First-principles data

Compound & Space group & Theory & Result \\
\hline
BiSbSe$_3$ & Pnma, #62 & r2SCAN+rVV10 & average atomic basin volume of bismuth from Bader analysis 24.6 Å3; average atomic basin volume of antimony from Bader analysis 24.8 Å3; average atomic basin volume of selenium from Bader analysis 33.0 Å3 \\
YbRh$_3$C & Pm-3m, #221 & DFT-r2SCAN & average atomic basin volume of ytterbium from Bader analysis 13.4 Å3; average atomic basin volume of rhodium from Bader analysis 16.5 Å3; average atomic basin volume of carbon from Bader analysis 7.6 Å3 \\
SrRhNpO$_6$ & P-31c, #163 & DFT-r2SCAN & average atomic basin volume of strontium from Bader analysis 17.8 Å3; average atomic basin volume of rhodium from Bader analysis 11.6 Å3; average atomic basin volume of neptunium from Bader analysis 13.4 Å3; average atomic basin volume of oxygen from Bader analysis 15.0 Å3 \\
Tl2CoBr4 & P21/m & r2SCAN+U+rVV10 & average atomic basin volume of thallium from Bader analysis 31.7 Å3; average atomic basin volume of cobalt from Bader analysis 13.3 Å3; average atomic basin volume of bromine from Bader analysis 36.4 Å3 \\